Simulation summary

rubidium lithium telluride RbLiTe (P$\bar{6}$m2, #187) / AM05 / mean atomic volume: 34.5 Å³ per atom
titanium iridium boride Ti$_2$IrB$_2$ (P4/mbm, #127) / DFT-LDA / electronic density of states near the Fermi level (within about 0.2 eV): 0.450 states/eV per atom